Simulation summary

According to PBEsol, Cu at the coincidence interface of Mo(001) with TiN(001) (one solute atom per 0.79 nm², matched at 8:9 surface cells, rotated by 45°, TiN strained by -0.7% and -0.7%) (remark: not checked against measurements; an idealized interface, with no sites tried inside the TiN) has a solute segregation energy to the lowest-energy site from a substitutional site in bulk Mo (negative if bound) of -2.23 eV.

At the RPBE level, W impurity at the Σ9 (114)[1-10] symmetric tilt grain boundary in body-centered cubic Mo (solute concentration at the boundary of 1 atom/0.84 nm²) (remark: the same calculation in r2SCAN missed its lab check) shows a solute segregation energy to the lowest-energy site from a substitutional site in bulk Mo (negative if bound) of 0.01 eV.

At the PBEsol level, Mn at the Mo(110)/bcc Ta(110) coincidence interface (A = 0.63 nm² per solute, coincidence lattice of 9:8 surface meshes, azimuthal rotation 19.5°, Ta strained by 1.1% and 1.1%) (remark: not checked against measurements; an idealized interface, with no sites tried inside the Ta; an atom of the conductor has entered the other material) shows a solute segregation energy to the lowest-energy site from a substitutional site in bulk Mo (negative if bound) of -0.78 eV.

According to PBEsol, copper at the coincidence-lattice interface of molybdenum (110) with the tantalum-terminated (0001) face of WC-type TaN (solute coverage 1 atom per 1.05 nm², 15:14 coincidence cell, 0.4° rotation, TaN strained 1.4% and -0.7%) (remark: not checked against measurements; an idealized interface, with no sites tried inside the TaN) has a solute segregation energy to the lowest-energy site from a substitutional site in bulk Mo (negative if bound) of -0.34 eV.